We ran SevenNet-0 (machine-learned potential) on tetragonal SrAu₃Pb in P4/nmm, no. 129 and found that its stiffness matrix element C11 is 49.44 GPa, its stiffness matrix element C12 is 50.50 GPa, its stiffness matrix element C13 is 55.86 GPa, its stiffness matrix element C33 is 90.68 GPa and its stiffness matrix element C44 is 4.42 GPa.

When rhombohedral GaScO₃ in R3m, no. 160 (lattice fixed to that of GaAlO₃) is calculated with MACE-MPA-0 (machine-learned potential), the stiffness matrix element C11 is 320.8 GPa, the stiffness matrix element C12 is 309.9 GPa, the stiffness matrix element C13 is 271.5 GPa, the stiffness matrix element C33 is 453.3 GPa and the stiffness matrix element C44 is -38.91 GPa.

When rhombohedral SiBr₃ in R3̄, no. 148 (lattice fixed to that of SiI₃) is calculated with PET-OMat-S+D3(BJ) (machine-learned potential), the stiffness matrix element C11 is 2.14 GPa, the stiffness matrix element C12 is 0.26 GPa, the stiffness matrix element C13 is -0.61 GPa, the stiffness matrix element C33 is 7.69 GPa and the stiffness matrix element C44 is -0.69 GPa.

When tetragonal MnFe₃Ga₄ in P4/mmm, no. 123 is calculated with MACE-MPA-0 (machine-learned potential), the stiffness matrix element C11 is 98.40 GPa, the stiffness matrix element C12 is 111.8 GPa, the stiffness matrix element C13 is 105.2 GPa, the stiffness matrix element C33 is 158.2 GPa and the stiffness matrix element C44 is 82.08 GPa.

When Ga2AsPO6 in R3m is calculated with MACE-MPA-0+D3(BJ) (machine-learned potential), the stiffness matrix element C11 is 184.2 GPa, the stiffness matrix element C12 is 106.3 GPa, the stiffness matrix element C13 is 16.67 GPa, the stiffness matrix element C33 is 88.96 GPa and the stiffness matrix element C44 is -5.46 GPa.

When tetragonal YScSn₆ in P4/mmm, no. 123 is calculated with PET-MAD-S 1.6 (machine-learned potential), the stiffness matrix element C11 is 58.71 GPa, the stiffness matrix element C12 is 59.76 GPa, the stiffness matrix element C13 is 55.62 GPa, the stiffness matrix element C33 is 68.01 GPa and the stiffness matrix element C44 is 17.65 GPa.

We ran WC on cubic LaPb in Pm3̄m, no. 221 (remark: doubtful: the cell is unstable against strain in DFT) and found that its stiffness matrix element C11 is 3.71 GPa, its stiffness matrix element C12 is 78.15 GPa and its stiffness matrix element C44 is -5.23 GPa.

When cubic Rb₃CrSe₄ in I4̄3m, no. 217 is calculated with SevenNet-l3i5 (machine-learned potential), the stiffness matrix element C11 is 26.10 GPa, the stiffness matrix element C12 is 11.19 GPa and the stiffness matrix element C44 is -1.84 GPa.